First-principles data

the reaction Al(CH2CHCH2)I2* → AlI2* + CH2CHCH2* on Al-terminated NiAl(100) | rev-vdW-DF2 (remark: this method missed its lab check) | transition-state energy relative to the adsorbed reactant 0.41 eV | transition-state energy relative to the gas-phase reactant -3.35 eV
the reaction CH2CHCH2* → CH2CHCH* + H* on Ir(100) | rev-vdW-DF2 (remark: this method missed its lab check) | transition-state energy relative to the adsorbed reactant 0.31 eV
the reaction MoF6* → MoF5* + F* on Mo(110) precovered with 3.6 CH3 per nm², 1.12 nm² cell | rev-vdW-DF2 (remark: this method missed its lab check on clean surfaces' barriers; it may split as it lands; the saddle is mainly another motion than the bond's breaking; further bonds break past the saddle) | transition-state energy relative to the adsorbed reactant 0.58 eV
the reaction BH3* → BH2* + H* on Rh(100) | rev-vdW-DF2 (remark: this method missed its lab check) | transition-state energy relative to the adsorbed reactant 0.04 eV | transition-state energy relative to the gas-phase reactant -2.83 eV